| Formula | Symmetry | System | Method | Remark | Calculated band gap [eV] | expt. |
|---|---|---|---|---|---|---|
| LaSeO3F | P21/m | (001) surface, 6.7 Å film | HSE06 | - | 5.8 | - |
| Al6Ni | P-1, No. 2 | - | PBEsol+DMFT | - | 0.0 | - |
| Ru2WSi | P4/mmm, No. 123 | - | HSE06 | - | 0.0 | - |
| Ti2HfN | Cmmm, No. 65 | (100) surface, 6.8 Å film | HSE06 | - | 0.0 | - |
| TiPtCuAl | F-43m | (110) surface, 4.3 Å film | HSE06 | - | 0.0 | - |
| β-copper(I) iodide | P-3m1, No. 164 | - | HSE06+D3 | - | 2.9 | CuI (F-43m): band gap = 2.95 eV (298 K) |
| SrPdSi | P213 | (001) surface, 9.7 Å film | HSE06 | - | 0.0 | - |
| ZnMnCr2F8 | C2/m, No. 12 | (100) surface, 10.2 Å film | HISS | not the ground state | 1.9 | - |
| Zr3NO | R-3, No. 148 | (0001) surface, 10.4 Å film | HSE06 | - | 0.0 | - |
| CoPdNi2 | P-6m2 | (11-20) surface, 6.4 Å film | HSE06 | - | 0.0 | - |
| HgBeS2 | Pna2_1, No. 33 | - | HSE06 | - | 2.6 | - |
| Ba2GeAs2 | P2_1/c, No. 14 | - | HSEsol | - | 0.9 | - |
| Rh2Ta | C2/m, No. 12 | - | HSE06 | - | 0.0 | - |
| HgZn2S3 | P3m1 | - | HISS | - | 2.2 | - |
| Be3N2 | - | (10-10) film, about 7 Å thick | HISS | - | 4.3 | - |
| BiSb5SeTe8 | Cm, No. 8 | - | HSEsol | - | 0.5 | - |